First-principles data

SrVO3F [Pnma]; r2SCAN+rVV10; magnetic moment per atom: 0.00 μ_B/atom
monoclinic Ir2MnO5 [No. 15]; r2SCAN+U; magnetic moment per atom: 0.00 μ_B/atom